DFT results

DFT-HSE06 predicts that S substituting for N (3-fold site) in a sheet of W2N3 (1 in 21) (remark: doubtful: the cell isn't fully relaxed) has a work function of 7.40 eV.